Computed values

Compound  Space group  Case  Theory  Remark  Result
Al8Mn5  R3m  -  r2SCAN meta-GGA  doubtful  density of states within about 0.4 eV of the Fermi energy 0.531 states/eV per atom; spin polarization near the Fermi level -22.53 %; maximum atom-resolved spin moment 2.502 Bohr magnetons
Au5Sn4  I4/m  (101) surface, 11.3 Å film  DFT (PBEsol)  doubtful  density of states within about 0.2 eV of the Fermi energy 0.353 states/eV per atom
VAg3Se4  P-43m  -  HSE06 hybrid DFT  -  calculated widest DOS gap near the Fermi level EF 1.572 eV; calculated electronic gap between occupied and empty levels 1.572 eV
Al8Cu2Co3(110)  Cmmm  13.1-Å-thick slab  r2SCAN meta-GGA  -  electron work function 4.27 eV
IrRu3Hf4(100)  I4/mmm  6.8-Å-thick slab  r2SCAN meta-GGA  -  avg. NN distance rNN 2.740 angstrom; extent of the slab's atomic coordinates along the surface normal 4.613 angstrom; minimum interatomic distance 2.674 angstrom
BaBiS2F  P4/nmm  (100) surface, 8.4 Å film  vdW-DF3-opt1  -  ionisation energy 5.24 eV
Bi2Se3O10  C2/c  Ni dopant on a Se site (3-fold site), site fraction 1/6  DFT-LDA  doubtful: it includes the strain energy of another functional's geometry  substitution energy 3.07 eV
VNbB2  I41md  -  HSE06 hybrid DFT  -  calculated electronic band gap 0.00 eV